DFT results

LDA predicts that a (110)-oriented surface of MgGa₅ (C2/m, #12) (3.7-Å-thick slab) has a mean density of states in a window of roughly ±0.2 eV centred on EF of 0.507 states/eV per atom.